DFT results

r²SCAN+rVV10 predicts that Cu3PSeS3 (Pc) has a volume per atom of 17.7 Å³/atom.